Computed values

Task: estimate the LAK on r²SCAN geometries result for an O atom (bonded to 2 In and 2 Zn; 3.88 Å from the defect) at interstitial H (charge +1; as a hydroxyl; nearest metals Zn at 2.2 Å, Zn at 2.3 Å, Zn at 2.5 Å, Zn at 2.7 Å and Zn at 2.7 Å) in amorphous In-Zn mixed oxide with a molar In-to-Zn ratio of 1:3 (remark: such values missed their lab check; a learned potential made the glass).
Answer: oxygen-17 quadrupolar coupling C_Q -3.00 MHz

Q: What does r²SCAN molecular dynamics give for one impact of a neutral 15 eV Ar atom on bare p(2×2)-reconstructed Si0.5Ge0.5(100) surface with buckled dimers (incident along the normal, aimed at a point 0.1 Å from the highest Si atom, on a line that passes 0.10 Å from Si 0.9 Å below the top and 1.97 Å from Ge 3.1 Å below the top, slab at 0 K, depths below the host's highest atom, negative above it) (remark: one trajectory, not a mean)?
A: The projectile kinetic energy at 61.9 fs is 1.50 eV, the projectile kinetic energy at 84.9 fs is 1.85 eV, the projectile kinetic energy at 126.9 fs is 2.11 eV, the projectile kinetic energy at 168.9 fs is 1.77 eV, the projectile kinetic energy at 210.9 fs is 1.92 eV and the projectile kinetic energy at 252.9 fs is 1.99 eV.

Q: What does LAK on r²SCAN geometries give for an In atom (bonded to 6 O; 3.68 Å from the defect) at an O vacancy (charge 0; the missing O was bonded to 2 In and 1 Ga; nearest metals In at 1.6 Å, Ga at 1.6 Å, In at 2.3 Å, In at 3.2 Å and Ga at 3.5 Å) in amorphous In-Ga mixed oxide with a molar In-to-Ga ratio of 3:1 (remark: such values missed their lab check, which had only other elements; a learned potential made the glass)?
A: The C_Q (e²qQ/h) of ¹¹⁵In is -360 MHz.

Q: What does LAK on r²SCAN geometries give for a Zn atom (bonded to 5 O; to 4 O without the defect; 2.69 Å from the defect) at interstitial H (charge -1; as a hydroxyl; nearest metals In at 2.7 Å, Zn at 2.7 Å, Zn at 2.7 Å, Ga at 2.9 Å and Zn at 3.0 Å) in non-crystalline In–Ga–Zn oxide with [In]:[Ga]:[Zn] = 2:1:2 (remark: such values missed their lab check; a learned potential made the glass; metals trap two of the electrons, and in HSE06 such forms are almost never as stable as charge +1; includes a lasting rearrangement of the glass)?
A: The ⁶⁷Zn quadrupole coupling constant (C_Q) is -18.5 MHz.